Computed values

At the r2SCAN level, the (100) surface of Sc3GaN4 (space group I4/mmm) (11.2 Å film) shows an electron affinity of 2.7 eV.